First-principles data

Crystal  Space group  Case  Method  Result
D022 VAl3  I4/mmm  +2% biaxial strain in the (110) plane, other dimensions held  PBEsol+DMFT  max. long-lived d moment (PM state) 0.197 μ_B; maximum instantaneous local moment of a d shell 1.867 μ_B; quasiparticle mass enhancement 1.283
Co3NiAl6  No. 38  -  PBEsol+DMFT  max. long-lived d moment (PM state) 0.326 μ_B; maximum instantaneous local moment of a d shell 1.336 μ_B; quasiparticle mass enhancement 1.501
MgPt4PdSb  No. 123  (001)-plane biaxial strain: -1.5%  PBEsol+DMFT  max. long-lived d moment (PM state) 0.017 μ_B; maximum instantaneous local moment of a d shell 0.653 μ_B; quasiparticle mass enhancement 1.005
Co4Pt3Mn2  No. 12  -  PBEsol+DMFT  max. long-lived d moment (PM state) 3.366 μ_B; maximum instantaneous local moment of a d shell 3.582 μ_B